Simulation summary

Q: What does AM05 give for Sn3SiGe4 (space group Cm) (+1.5% uniaxial strain along [001])?
A: The density of states N(E) averaged over approximately E_F ± 0.2 eV is 0.104 states/eV per atom.

Task: estimate the SevenNet-0 (machine-learned potential) result for Sc₂HfTe₄ (space group Cmmm, #65) (ε_biax = -1% in the (001) plane).
Answer: strain energy E_s 1.264 meV atom⁻¹ and average in-plane stress (σ_xx + σ_yy)/2 (tensile > 0) -0.758 GPa

Task: estimate the CAM-B3LYP result for Ga₂GeTe (space group I-42d, #122) (ε_biax = +3% in the (001) plane).
Answer: calculated E_gap 2.69 eV

Task: estimate the PBEsol result for Mg5S4Te (space group I-4m2) (remark: without LO-TO splitting).
Answer: highest Γ-point phonon frequency 379 cm-1